Relaxed structures from a DFT study of these cases:
- bis(ethylcyclopentadienyl)ruthenium adsorbed on a full inhibitor layer of 3-hexyne (bound by hexyne + H* → C6H11*; 2.7 per nm²) on amorphous MoO3 with 4.1 OH per nm² (a model of molybdenum's native oxide)
- the reaction O-H* + Ru(EtCp)2 → O-Ru(EtCp)* + EtCpH (Ru(EtCp)2 = bis(ethylcyclopentadienyl)ruthenium) at a full inhibitor layer of 3-hexyne (bound by hexyne + H* → C6H11*; 2.7 per nm²) on amorphous MoO3 with 4.1 OH per nm² (a model of molybdenum's native oxide)
- the reaction Ru(EtCp)2 → C14H17Ru* + H* (by C-H scission; Ru(EtCp)2 = bis(ethylcyclopentadienyl)ruthenium) at a full inhibitor layer of 3-hexyne (bound by hexyne + H* → C6H11*; 2.7 per nm²) on amorphous MoO3 with 4.1 OH per nm² (a model of molybdenum's native oxide)
- bis(ethylcyclopentadienyl)ruthenium adsorbed on a full inhibitor layer of 3-hexyne (bound by hexyne + H* → C6H11*; 2.7 per nm²), less one molecule per cell, on amorphous MoO3 with 4.1 OH per nm² (a model of molybdenum's native oxide)
- the reaction Ru(EtCp)2 → C14H17Ru* + H* (by C-H scission, and then H2O leaves to the gas; Ru(EtCp)2 = bis(ethylcyclopentadienyl)ruthenium) at a full inhibitor layer of 3-hexyne (bound by hexyne + H* → C6H11*; 2.7 per nm²), less one molecule per cell, on amorphous MoO3 with 4.1 OH per nm² (a model of molybdenum's native oxide)
- the reaction O-H* + Ru(EtCp)2 → O-Ru(EtCp)* + EtCpH (Ru(EtCp)2 = bis(ethylcyclopentadienyl)ruthenium) at a full inhibitor layer of 3-hexyne (bound by hexyne + H* → C6H11*; 2.7 per nm²), less one molecule per cell, on amorphous MoO3 with 4.1 OH per nm² (a model of molybdenum's native oxide)
- the reaction O-[C6H11]* + Ru(EtCp)2 → O-Ru(EtCp)* + [C6H11]EtCp (Ru(EtCp)2 = bis(ethylcyclopentadienyl)ruthenium) at a full inhibitor layer of 3-hexyne (bound by hexyne + H* → C6H11*; 2.7 per nm²), less one molecule per cell, on amorphous MoO3 with 4.1 OH per nm² (a model of molybdenum's native oxide)

They can include metastable forms and reference structures, such as a clean host or a free molecule. Learned potentials proposed many of the starting structures, and made any amorphous part.

A slab (C18H36Mo24O75), relaxed in r2SCAN+rVV10 with the first 43 atoms held:
153
Lattice="13 0 0 -6.5 11.2583 0 0 0 30" pbc="T T F"
O -2.151 4.494 6
O -0.95 9.185 7.229
O 8.567 1.091 7.396
Mo -2.117 4.834 7.626
O -1.539 6.527 7.747
O 6.435 5.624 7.984
O 9.152 5.327 8.115
O -0.499 4.087 8.322
O 10.257 3.019 8.43
O 5.813 8.746 8.506
O 2.169 2.164 8.592
O 3.189 4.625 8.637
Mo -1.074 8.255 8.609
O 0.763 7.199 8.722
Mo 8.963 1.84 8.828
O 2.924 8.847 8.979
O 7.749 3.328 9.081
Mo 7.602 5.463 9.164
O -2.623 8.65 9.317
O 4.824 2.537 9.488
Mo 2.947 3.269 9.6
O 0.022 9.267 9.84
O 9.829 0.616 9.915
O -0.38 1.605 9.937
O 7.693 7.056 9.885
Mo 1.635 8.255 9.87
Mo -0.291 3.282 9.985
O -5.095 9.765 10.029
O 7.378 1.193 10.089
Mo 6.277 8.704 10.109
O -2.503 11.09 10.23
Mo 6.331 2.698 10.397
O 1.331 3.843 10.587
O 6.424 4.612 10.554
O -1.199 6.78 10.633
O 5.244 7.024 10.683
O 5.21 9.742 10.908
Mo -3.538 9.984 10.949
O 9.081 5.018 10.977
O -1.529 3.874 11.064
O 2.178 7.141 11.236
O 3.85 4.557 11.278
O 2.118 9.838 11.312
O 3.04 2.054 11.468
Mo 9.014 0.255 11.624
O 9.052 2.458 11.723
Mo 4.912 5.757 11.883
O -2.713 8.589 11.971
O 5.968 2.438 12.053
Mo 9.667 4.046 12.29
Mo -1.502 7.241 12.255
O 7.187 8.266 12.342
O -4.084 10.892 12.357
O 10.321 0.206 12.657
O 0.174 7.722 12.775
O 7.531 0.507 12.863
O -2.143 5.766 12.929
O 0.846 2.003 13.02
Mo 2.745 1.686 13.145
O 6.119 5.081 13.064
O 3.928 6.667 13.077
Mo 1.967 7.071 13.214
O 11.117 3.088 13.467
O 4.561 0.745 13.607
O 8.641 4.427 13.651
O 3.295 3.08 13.906
O 1.51 5.599 13.892
Mo 6.277 1.2 13.982
Mo 7.104 8.387 14.073
Mo -0.523 2.259 14.248
O -1.821 8.123 14.404
O 2.241 8.22 14.454
O 6.552 2.886 14.614
O 5.713 9.358 14.554
O 6.96 6.746 14.783
O -4.418 9.052 14.771
O 2.15 0.743 14.941
Mo 6.652 4.789 14.921
O 11.987 0.743 14.951
H 2.882 9.627 14.951
H -2.267 10.723 14.954
O 3.304 10.447 15.324
O 6.555 0.299 15.371
O 0.076 3.257 15.497
H -0.861 4.658 15.582
O 5.207 4.921 15.741
O -1.576 5.32 15.716
O -2.487 10.357 15.832
Mo -2.576 8.273 15.941
O -3.549 6.835 16.099
H 0.799 9.513 16.12
O 10.044 3.041 16.248
O 7.879 4.727 16.242
Mo 4.907 10.352 16.225
Mo -4.369 11.027 16.448
Mo 9.854 4.704 16.533
H 2.37 5.861 16.455
O -6.095 10.593 16.649
O 4.771 8.886 17.031
O -1.176 7.993 17.07
C 0.956 9.095 17.117
C 0.189 7.824 17.222
H 2.016 8.852 17.19
H 7.406 7.43 17.32
C 0.64 6.58 17.422
O -3.819 9.252 17.385
H -0.107 5.794 17.475
C 2.068 6.148 17.472
O 11.024 0.297 17.554
O 2.461 0.849 17.689
H 2.727 6.972 17.758
H -0.477 10.438 18.049
H 1.174 11.04 18.019
H 1.654 4.106 18.071
H 11.314 2.632 18.248
O 10.065 4.894 18.203
H 5.413 6.155 18.193
C 0.568 10.143 18.157
C 7.667 7.708 18.337
H 3.315 4.616 18.36
C 2.276 4.946 18.39
C -4.433 8.678 18.505
C 10.981 0.68 18.849
C 11.151 1.988 19.105
C 5.571 6.592 19.182
H 4.978 7.506 19.229
H 0.72 9.769 19.173
H 2.02 5.187 19.424
H 7.595 5.924 19.446
C 7.053 6.878 19.416
H -1.797 8.823 19.405
H 6.182 9.85 19.413
H 3.661 10.056 19.355
H -3.804 10.312 19.689
C -3.899 9.225 19.788
C 4.282 10.823 19.827
H -0.644 4.332 19.855
H 5.188 5.892 19.927
C -2.546 8.615 20.167
H -2.628 7.531 20.266
C 5.616 10.216 20.271
C 11.145 2.634 20.442
H 7.203 7.338 20.397
H 0.29 2.994 20.53
H 10.237 3.245 20.525
C -0.643 3.552 20.619
H -4.626 9.04 20.581
H 3.726 11.196 20.689
H 6.224 10.961 20.787
H 5.451 9.375 20.948
H -2.189 9.027 21.113
H 11.107 1.89 21.241
H -0.666 4.036 21.597

A slab (C18H36Mo24O75), relaxed in r2SCAN+rVV10 with the first 43 atoms held:
153
Lattice="13 0 0 -6.5 11.2583 0 0 0 30" pbc="T T F"
O -2.151 4.494 6
O -0.95 9.185 7.229
O 8.567 1.091 7.396
Mo -2.117 4.834 7.626
O -1.539 6.527 7.747
O 6.435 5.624 7.984
O 9.152 5.327 8.115
O -0.499 4.087 8.322
O 10.257 3.019 8.43
O 5.813 8.746 8.506
O 2.169 2.164 8.592
O 3.189 4.625 8.637
Mo -1.074 8.255 8.609
O 0.763 7.199 8.722
Mo 8.963 1.84 8.828
O 2.924 8.847 8.979
O 7.749 3.328 9.081
Mo 7.602 5.463 9.164
O -2.623 8.65 9.317
O 4.824 2.537 9.488
Mo 2.947 3.269 9.6
O 0.022 9.267 9.84
O 9.829 0.616 9.915
O -0.38 1.605 9.937
O 7.693 7.056 9.885
Mo 1.635 8.255 9.87
Mo -0.291 3.282 9.985
O -5.095 9.765 10.029
O 7.378 1.193 10.089
Mo 6.277 8.704 10.109
O -2.503 11.09 10.23
Mo 6.331 2.698 10.397
O 1.331 3.843 10.587
O 6.424 4.612 10.554
O -1.199 6.78 10.633
O 5.244 7.024 10.683
O 5.21 9.742 10.908
Mo -3.538 9.984 10.949
O 9.081 5.018 10.977
O -1.529 3.874 11.064
O 2.178 7.141 11.236
O 3.85 4.557 11.278
O 2.118 9.838 11.312
O 3.022 2.052 11.474
Mo 9.017 0.258 11.625
O 9.05 2.452 11.728
Mo 4.901 5.764 11.884
O -2.706 8.596 11.982
O 5.968 2.437 12.055
Mo 9.644 4.047 12.309
Mo -1.505 7.236 12.252
O 7.215 8.256 12.343
O -4.091 10.885 12.361
O 10.32 0.21 12.663
O 0.164 7.745 12.772
O 7.522 0.498 12.859
O -2.154 5.77 12.946
Mo 2.709 1.679 13.145
O 0.825 1.987 13.072
O 6.113 5.094 13.053
O 3.923 6.683 13.078
Mo 1.959 7.086 13.203
O 11.084 3.152 13.503
O 4.558 0.736 13.61
O 8.562 4.424 13.619
O 1.497 5.596 13.832
O 3.274 3.058 13.922
Mo 6.268 1.183 13.981
Mo 7.13 8.392 14.069
Mo -0.532 2.365 14.312
O -1.844 8.022 14.419
O 2.23 8.21 14.471
O 5.815 9.486 14.518
O 6.548 2.873 14.627
O 6.895 6.78 14.78
O -4.349 8.955 14.798
Mo 6.638 4.768 14.904
O 2.178 0.697 14.959
H 2.917 9.614 14.95
H -2.223 10.703 15.017
O 11.965 0.896 15.117
O 3.357 10.439 15.29
O 6.556 0.276 15.367
O 0.154 3.387 15.466
O 5.156 4.919 15.652
Mo -2.621 8.224 15.934
O -2.464 10.317 15.881
H 2.361 5.727 16.023
O -3.433 6.705 16.233
Mo 4.949 10.332 16.213
O 7.789 4.784 16.279
H 0.939 9.566 16.308
O 10.504 3.835 16.412
Mo -4.333 11.014 16.472
O -6.069 10.595 16.675
H -0.106 5.723 16.771
O 4.789 8.805 16.9
C 2.053 6.032 17.029
C 0.636 6.497 16.963
O -1.159 7.992 17.031
C 0.211 7.761 17.091
H 7.222 7.514 17.215
H 2.723 6.839 17.329
C 0.994 9.017 17.254
Mo 9.477 4.785 17.354
H 2.042 8.749 17.396
O -3.838 9.191 17.407
O 11.022 0.161 17.621
H -0.347 2.064 17.564
H 1.588 3.998 17.609
O 2.509 0.85 17.699
H 3.253 4.476 17.935
C 2.218 4.822 17.948
H 5.171 6.255 17.917
H -1.848 6.49 18.158
C 7.414 7.82 18.24
H -0.515 10.27 18.184
C 0.506 9.933 18.372
H 1.137 10.821 18.417
C -0.92 2.038 18.486
O 8.83 3.771 18.54
O -2.441 5.813 18.515
C -4.607 8.697 18.465
C 11.172 1.06 18.622
H 6.417 5.206 18.605
C 5.738 6.034 18.822
H -0.385 4.004 19.027
H 1.948 5.063 18.979
C 6.495 7.27 19.293
H 0.537 9.436 19.344
H 9.234 0.963 19.458
C -0.585 3.051 19.525
H -2.066 9.051 19.492
H 3.666 9.882 19.513
H 5.036 5.695 19.586
H 5.769 8.046 19.565
H 1.498 2.435 19.676
H -4.205 10.376 19.682
C 10.265 0.78 19.777
C -4.205 9.284 19.777
H -1.431 3.227 20.192
H 7.054 7.041 20.205
C -2.825 8.807 20.236
C 0.65 2.633 20.333
C 3.908 10.607 20.293
H -2.818 7.727 20.384
H -4.963 9.031 20.52
H 10.475 1.497 20.571
H 4.931 10.413 20.625
H 0.445 1.72 20.897
H 0.934 3.417 21.038
H 3.237 10.432 21.134
H -2.543 9.291 21.172

A slab (C32H54Mo24O75Ru), relaxed in r2SCAN+rVV10 with the first 43 atoms held:
186
Lattice="13 0 0 -6.5 11.2583 0 0 0 32.5" pbc="T T F"
O -2.151 4.494 6
O -0.95 9.185 7.229
O 8.567 1.091 7.396
Mo -2.117 4.834 7.626
O -1.539 6.527 7.747
O 6.435 5.624 7.984
O 9.152 5.327 8.115
O -0.499 4.087 8.322
O 10.257 3.019 8.43
O 5.813 8.746 8.506
O 2.169 2.164 8.592
O 3.189 4.625 8.637
Mo -1.074 8.255 8.609
O 0.763 7.199 8.722
Mo 8.963 1.84 8.828
O 2.924 8.847 8.979
O 7.749 3.328 9.081
Mo 7.602 5.463 9.164
O -2.623 8.65 9.317
O 4.824 2.537 9.488
Mo 2.947 3.269 9.6
O 0.022 9.267 9.84
O 9.829 0.616 9.915
O -0.38 1.605 9.937
O 7.693 7.056 9.885
Mo 1.635 8.255 9.87
Mo -0.291 3.282 9.985
O -5.095 9.765 10.029
O 7.378 1.193 10.089
Mo 6.277 8.704 10.109
O -2.503 11.09 10.23
Mo 6.331 2.698 10.397
O 1.331 3.843 10.587
O 6.424 4.612 10.554
O -1.199 6.78 10.633
O 5.244 7.024 10.683
O 5.21 9.742 10.908
Mo -3.538 9.984 10.949
O 9.081 5.018 10.977
O -1.529 3.874 11.064
O 2.178 7.141 11.236
O 3.85 4.557 11.278
O 2.118 9.838 11.312
O 3.025 2.057 11.479
Mo 9.027 0.253 11.628
O 9.064 2.463 11.74
Mo 4.906 5.758 11.885
O -2.684 8.606 11.997
O 5.974 2.424 12.052
Mo -1.484 7.243 12.249
Mo 9.649 4.058 12.307
O 7.231 8.226 12.367
O -4.087 10.889 12.359
O 10.331 0.198 12.669
O 0.183 7.754 12.745
O 7.557 0.507 12.854
O -2.131 5.778 12.965
O 6.081 5.06 13.051
O 3.928 6.702 13.091
Mo 2.778 1.73 13.167
O 0.869 2.101 13.165
Mo 2.005 7.148 13.209
O 11.109 3.122 13.48
O 8.581 4.444 13.633
O 4.548 0.776 13.659
O 3.337 3.141 13.883
O 1.517 5.714 13.949
Mo 6.315 1.155 14.019
Mo 7.148 8.35 14.093
Mo -0.535 2.388 14.347
O -1.745 8.041 14.442
O 2.236 8.37 14.396
O 5.867 9.493 14.569
O 6.648 2.781 14.674
O 6.849 6.758 14.825
O -4.282 8.767 14.822
Mo 6.624 4.766 14.91
O 2.179 0.763 14.955
H 2.863 9.678 14.99
H -2.229 10.823 14.973
O 11.978 0.869 15.068
O 6.581 0.144 15.342
O 3.369 10.462 15.366
O -0.041 3.423 15.613
O 5.17 4.79 15.708
O -2.459 10.411 15.834
Mo -2.51 8.34 15.92
O 10.165 3.571 16.129
H 0.199 6.341 16.089
H 2.777 6.566 16.227
Mo 4.982 10.373 16.21
O 7.845 4.816 16.402
O -3.002 6.563 16.429
Mo -4.294 11.082 16.463
H 1.85 4.302 16.648
O -6.015 10.637 16.677
C 0.768 6.885 16.843
Mo 9.57 4.864 17.022
O 4.869 8.869 16.953
H -0.792 4.248 17.129
C 2.158 6.4 17.117
H 7.483 7.29 17.124
O -1.026 8.397 17.094
C 0.227 8 17.38
O -3.815 9.236 17.38
C 2.221 4.913 17.471
H 1.72 9.471 17.627
O 11.149 0.225 17.666
O 2.544 0.925 17.692
H 3.249 4.61 17.67
H -0.742 5.662 17.737
H 5.151 6.27 17.7
O -1.26 4.833 17.766
H 2.621 6.994 17.909
C 7.482 7.747 18.109
C -4.684 8.762 18.349
C 0.985 8.961 18.263
H -0.436 10.597 18.268
H 1.622 4.689 18.36
H 6.332 5.193 18.441
H 0.307 1.245 18.526
C 5.68 6.049 18.628
O 9.196 4.499 18.839
C 11.455 0.412 18.98
H 1.565 8.385 18.987
C 0.127 9.989 18.978
C 6.463 7.263 19.101
C -0.363 0.941 19.323
H 5.759 8.076 19.293
H 3.826 9.138 19.332
H 4.937 5.753 19.373
H -5.238 10.486 19.393
H -2.783 10.651 19.378
H 9.414 0.236 19.454
H -2.727 7.073 19.486
C -4.659 9.581 19.598
H 0.757 10.654 19.571
H -0.582 9.51 19.652
H 0.174 6.077 19.823
H 8.465 2.342 19.893
C 3.87 11.232 19.914
C 9.077 5.244 19.96
H 6.942 7.047 20.06
C -3.272 9.984 20.085
H 2.243 1.3 20.239
C -3.366 6.546 20.18
H -2.625 9.119 20.227
C 3.891 9.739 20.24
H 1.367 2.809 20.384
H -5.206 9.041 20.373
H -0.683 3.56 20.506
H 2.476 6.746 20.502
H 6.536 3.812 20.568
C 0.147 1.047 20.732
H 10.452 0.555 20.834
C 1.466 1.809 20.809
H 4.81 9.466 20.762
C 8.069 2.343 20.908
C 0.379 6.294 20.875
H 3.046 9.478 20.883
H 7.36 1.518 21
H 2.174 5.073 20.975
H 0.097 7.339 21.04
H -3.346 10.508 21.041
C 8.281 4.869 21.101
H 0.289 0.044 21.152
C 7.398 3.67 21.231
C 1.873 6.108 21.152
H -0.597 1.518 21.376
C -0.861 4.064 21.443
C -3.846 7.005 21.447
H 8.901 2.167 21.591
Ru -2.635 5.255 21.732
C -0.466 5.41 21.736
H 1.799 1.915 21.843
H -3.627 7.957 21.904
C 8.33 5.978 22.004
H 7.001 3.651 22.25
H 2.112 6.353 22.189
C -1.582 3.547 22.568
H 10.996 2.559 22.664
H 7.805 6.027 22.947
C -0.956 5.716 23.047
C -1.643 4.574 23.559
H -0.831 6.662 23.554
H -2.12 4.498 24.524

A slab (C32H54Mo24O75Ru), relaxed in r2SCAN+rVV10 with the first 43 atoms held:
186
Lattice="13 0 0 -6.5 11.2583 0 0 0 32.5" pbc="T T F"
O -2.151 4.494 6
O -0.95 9.185 7.229
O 8.567 1.091 7.396
Mo -2.117 4.834 7.626
O -1.539 6.527 7.747
O 6.435 5.624 7.984
O 9.152 5.327 8.115
O -0.499 4.087 8.322
O 10.257 3.019 8.43
O 5.813 8.746 8.506
O 2.169 2.164 8.592
O 3.189 4.625 8.637
Mo -1.074 8.255 8.609
O 0.763 7.199 8.722
Mo 8.963 1.84 8.828
O 2.924 8.847 8.979
O 7.749 3.328 9.081
Mo 7.602 5.463 9.164
O -2.623 8.65 9.317
O 4.824 2.537 9.488
Mo 2.947 3.269 9.6
O 0.022 9.267 9.84
O 9.829 0.616 9.915
O -0.38 1.605 9.937
O 7.693 7.056 9.885
Mo 1.635 8.255 9.87
Mo -0.291 3.282 9.985
O -5.095 9.765 10.029
O 7.378 1.193 10.089
Mo 6.277 8.704 10.109
O -2.503 11.09 10.23
Mo 6.331 2.698 10.397
O 1.331 3.843 10.587
O 6.424 4.612 10.554
O -1.199 6.78 10.633
O 5.244 7.024 10.683
O 5.21 9.742 10.908
Mo -3.538 9.984 10.949
O 9.081 5.018 10.977
O -1.529 3.874 11.064
O 2.178 7.141 11.236
O 3.85 4.557 11.278
O 2.118 9.838 11.312
O 2.914 2.041 11.465
Mo 8.992 0.259 11.634
O 9.031 2.471 11.73
Mo 4.918 5.747 11.88
O -2.666 8.607 11.98
O 5.984 2.474 12.053
Mo -1.464 7.267 12.247
Mo 9.697 4.037 12.28
O 7.365 8.259 12.361
O -4.079 10.862 12.367
O 10.285 0.217 12.692
O 0.185 7.796 12.742
O 7.514 0.529 12.863
O -2.045 5.734 12.915
O 6.124 5.038 13.028
O 3.913 6.632 13.095
O 0.718 1.683 13.224
Mo 2.642 1.687 13.156
Mo 1.971 7.037 13.2
O 4.536 0.931 13.492
O 11.119 3.002 13.468
O 8.759 4.482 13.7
O 1.389 5.573 13.796
O 3.032 3.159 13.862
Mo 6.23 1.254 13.954
Mo 7.148 8.466 14.073
O 5.855 9.58 14.235
Mo -0.689 2.052 14.41
H -1.635 5.335 14.439
O -1.853 8.023 14.439
O 2.183 8.133 14.493
O 6.555 2.906 14.604
O 6.841 6.77 14.723
Mo 6.591 4.872 14.927
O -4.386 9.123 14.911
O 2.412 0.744 15.007
H 3.097 9.307 15.172
O 6.371 0.26 15.329
O 11.676 0.662 15.316
O -1.653 5.223 15.416
O 0.021 3.05 15.562
O 5.131 4.912 15.721
H -1.592 10.701 15.657
Mo -2.701 8.209 15.923
O 3.5 9.877 15.865
O 9.851 2.954 15.973
H 2.178 4.58 15.997
O -3.714 6.781 15.996
H 0.398 6.39 16.146
O -2.341 10.242 16.094
Mo 9.801 4.635 16.244
O 7.797 4.706 16.248
Mo 5.182 10.168 16.55
Mo -4.171 11.083 16.518
O 5.868 8.61 16.627
O -5.95 10.945 16.734
H 9.071 0.87 16.972
C 2.428 4.861 17.02
H 3.104 5.716 16.973
C 0.346 6.269 17.223
O -1.433 7.757 17.159
H 2.973 4.029 17.47
H 3.619 7.956 17.479
O -3.916 9.205 17.493
O 2.783 0.907 17.725
H 7.468 1.045 17.676
H 0.534 4.29 17.825
C 1.173 5.181 17.813
C 8.516 0.836 17.908
H 11.269 2.712 17.904
O 10.206 4.833 17.877
C -0.582 6.978 17.882
H 0.524 2.389 18.193
O 4.669 10.411 18.2
H -3.799 6.761 18.32
H 2.087 11.073 18.29
H 9.102 2.836 18.377
C 3.772 7.708 18.518
H 5.997 7.429 18.659
C -4.398 8.729 18.686
C 11.51 2.105 18.769
C 9.071 1.876 18.885
H 1.416 5.387 18.861
C -4.257 7.44 19.024
H -5.533 10.483 18.971
H 0.299 0.957 19.111
C -0.022 1.997 19.053
C 5.035 7.459 19.148
H 1.687 7.782 19.277
C 10.458 1.574 19.399
C -0.858 7.001 19.351
H -1.766 8.962 19.427
H -1.796 6.469 19.537
C 2.738 7.652 19.479
H 6.994 5.355 19.584
C -4.993 9.764 19.585
H 8.385 2.015 19.725
H -0.031 8.986 19.707
H 8.637 4.767 19.8
H -0.074 6.434 19.859
C -0.947 8.423 19.9
H -3.195 10.959 19.856
Ru 4.102 9.29 20.021
H 7.526 0.18 20.072
C 7.871 5.411 20.233
H 7.253 9.286 20.212
C 0.418 2.752 20.307
H 0.081 3.79 20.258
H 1.507 2.746 20.406
C 8.388 6.845 20.352
C 4.762 7.269 20.526
C -3.966 10.483 20.463
H 12.739 0.086 20.637
C 10.533 0.753 20.671
C 3.342 7.376 20.747
H 7.662 7.473 20.877
C 5.231 11.113 20.929
H -3.721 6.835 20.998
H -1.126 8.415 20.978
C 2.937 10.974 20.986
C 1.448 11.184 21.041
H 2.055 0.008 21.056
H -3.484 9.782 21.147
H -0.011 2.319 21.216
H 7.599 5.006 21.212
H 1.754 5.197 21.185
H 5.491 7.051 21.293
H 0.997 10.228 21.326
H 10.508 1.5 21.494
H 7.978 1.959 21.833
C 3.488 10.065 21.922
C 4.916 10.135 21.871
H 3.282 4.946 22.019
C 2.348 5.51 22.043
C 2.618 7.016 22.002
C 7.557 0.983 22.078
H 6.472 1.09 22.125
H 1.672 7.563 22.051
H 5.614 9.534 22.437
H 2.909 9.448 22.592
H 1.805 5.238 22.949
H 3.21 7.304 22.876
H 7.916 0.705 23.073

A slab (C19H34Mo24O75Ru), relaxed in r2SCAN+rVV10 with the first 43 atoms held:
153
Lattice="13 0 0 -6.5 11.2583 0 0 0 32.5" pbc="T T F"
O -2.151 4.494 6
O -0.95 9.185 7.229
O 8.567 1.091 7.396
Mo -2.117 4.834 7.626
O -1.539 6.527 7.747
O 6.435 5.624 7.984
O 9.152 5.327 8.115
O -0.499 4.087 8.322
O 10.257 3.019 8.43
O 5.813 8.746 8.506
O 2.169 2.164 8.592
O 3.189 4.625 8.637
Mo -1.074 8.255 8.609
O 0.763 7.199 8.722
Mo 8.963 1.84 8.828
O 2.924 8.847 8.979
O 7.749 3.328 9.081
Mo 7.602 5.463 9.164
O -2.623 8.65 9.317
O 4.824 2.537 9.488
Mo 2.947 3.269 9.6
O 0.022 9.267 9.84
O 9.829 0.616 9.915
O -0.38 1.605 9.937
O 7.693 7.056 9.885
Mo 1.635 8.255 9.87
Mo -0.291 3.282 9.985
O -5.095 9.765 10.029
O 7.378 1.193 10.089
Mo 6.277 8.704 10.109
O -2.503 11.09 10.23
Mo 6.331 2.698 10.397
O 1.331 3.843 10.587
O 6.424 4.612 10.554
O -1.199 6.78 10.633
O 5.244 7.024 10.683
O 5.21 9.742 10.908
Mo -3.538 9.984 10.949
O 9.081 5.018 10.977
O -1.529 3.874 11.064
O 2.178 7.141 11.236
O 3.85 4.557 11.278
O 2.118 9.838 11.312
O 3.077 2.047 11.427
Mo 9.019 0.253 11.62
O 9.044 2.462 11.721
Mo 4.902 5.764 11.882
O -2.71 8.585 11.976
O 5.963 2.433 12.05
Mo 9.68 4.034 12.289
Mo -1.479 7.26 12.253
O -4.095 10.884 12.347
O 7.028 8.228 12.432
O 10.317 0.205 12.664
O 7.53 0.513 12.826
O 0.159 7.819 12.75
O 0.87 2.002 12.89
O -2.067 5.746 12.962
Mo 2.761 1.687 13.105
O 6.095 5.032 13.061
O 3.941 6.71 13.081
Mo 2.026 7.274 13.23
O 11.141 3.097 13.438
O 4.546 0.729 13.564
O 8.715 4.409 13.71
O 3.278 3.093 13.87
Mo 6.261 1.164 13.95
O 1.526 5.922 14.104
Mo -0.448 2.268 14.165
Mo 6.922 8.363 14.166
O 2.278 8.581 14.294
O -1.925 8.016 14.433
O 6.503 2.829 14.623
H -1.853 5.231 14.592
O 5.6 9.374 14.632
O 2.146 0.726 14.849
O 12.043 0.748 14.87
Mo 6.477 4.768 14.937
O 6.735 6.696 14.881
O -4.551 8.985 14.857
H -2.268 10.61 14.937
H 2.622 10.324 15.242
O 6.547 0.173 15.283
O 0.239 3.203 15.383
O -1.842 4.891 15.515
O 3.147 11.111 15.484
O 5.009 4.792 15.711
O -2.529 10.272 15.811
Mo -2.796 8.169 15.914
O -3.671 6.66 15.989
O 9.579 2.647 16.342
O 7.69 4.602 16.292
H 2.32 4.793 16.338
H 0.257 6.26 16.257
Mo 9.62 4.409 16.409
Mo 4.88 10.766 16.413
Mo -4.352 11.064 16.394
O -6.08 10.751 16.678
O -1.504 7.807 17.151
O 4.637 9.275 17.165
Ru 9.29 0.825 17.339
C 0.15 6.183 17.335
H 0.859 9.989 17.327
H 6.382 1.25 17.433
C 2.389 5.069 17.39
O -3.945 9.25 17.401
H 2.917 6.023 17.454
O 2.601 0.921 17.568
H 7.893 6.99 17.573
O 11.328 0.767 17.684
H 0.503 4.183 17.89
H 2.989 4.31 17.895
C -0.765 6.957 17.933
C 7.217 0.866 17.998
O 9.975 4.727 18.021
C 0.996 5.157 18.01
C 1.217 10.783 17.968
H 5.805 5.64 18.196
H 5.022 7.182 18.516
C 7.74 7.594 18.46
C -4.717 8.814 18.478
H 7.382 3.605 18.56
C 2.301 10.687 18.892
C 7.99 1.608 18.961
C 5.614 6.387 18.97
H 1.059 5.349 19.084
H 2.906 9.811 19.072
H -5.276 10.738 19.178
C 7.716 3.002 19.407
C -1.101 7.048 19.385
H -2.762 10.539 19.407
C 8.964 0.721 19.491
C 6.926 6.943 19.529
H -2.185 7.165 19.476
H -0.619 9.157 19.593
C -4.808 9.83 19.572
H 8.634 3.459 19.782
H 5.019 5.91 19.753
H -0.845 6.101 19.862
H 7.51 6.115 19.956
H 0.705 8.068 20.017
H 5.698 2.586 20.109
C -0.377 8.207 20.073
H 9.746 1.001 20.181
C -3.449 10.181 20.175
H 7.524 9.452 20.345
H 6.72 7.63 20.352
C 6.632 3.004 20.491
H -3.001 9.309 20.656
H 6.435 4.022 20.827
H -3.554 10.969 20.922
H -0.66 8.279 21.124
H 6.94 2.41 21.353

A molecule (C13H20), relaxed in r2SCAN+rVV10:
33
C13H20
H -0.656 2.347 -0.917
C -1.658 0.91 -2.66
C -0.725 -0.089 -1.998
C 0.101 0.416 -0.842
C 0.03 1.677 -0.403
C 0.759 2.323 0.732
C -0.203 2.983 1.722
H -2.202 0.434 -3.477
H -1.11 1.758 -3.076
H -2.395 1.302 -1.955
H -0.04 -0.503 -2.746
H -1.304 -0.954 -1.65
H 1.397 1.611 1.26
H 1.431 3.093 0.333
H 0.339 3.485 2.526
H -0.87 2.243 2.169
H -0.825 3.727 1.221
C 1.002 -0.633 -0.228
C 0.263 -1.839 0.315
C -0.861 -1.722 1.282
C -0.446 -1.086 2.612
C 0.804 -2.951 -0.222
C 1.88 -2.586 -1.136
C 2.004 -1.248 -1.168
H 1.563 -0.183 0.602
H -1.657 -1.108 0.84
H -1.286 -2.713 1.46
H -0.057 -0.078 2.457
H 0.333 -1.676 3.098
H -1.296 -1.013 3.292
H 0.493 -3.966 -0.009
H 2.484 -3.295 -1.688
H 2.709 -0.666 -1.746
